Aurivillius-phase SrBi2Ta2O9 (No. 36), Pt(Ta) by r2SCAN with HSE06 band edges (remark: spin-orbit coupling matters here, and is left out; a charge may not be stable; less sure for a partly filled d or f shell; an unsure finite-size correction; the carriers may be the host's own; the host's gap is unsure) => charge-state transition level (+4/+5) referenced to the VBM 0.35 eV, charge-state transition level (+4/+5) under the CBM 3.42 eV
O_i in a-In-Ga-Zn-O (In:Ga:Zn = 1:3:2), at a site where it rests at charge 0 as a peroxide ion, with O bonded to Ga at 1.94 Å, Ga at 2.12 Å, and O bonded to Zn at 2.02 Å, Ga at 2.16 Å, Zn at 2.19 Å by HSE06 (relaxed in HSE06) (remark: a learned potential made the glass; not checked against measurements, and a related check on crystals missed; one site in one model) => charge-state transition level (-2/0) referenced to the VBM 1.09 eV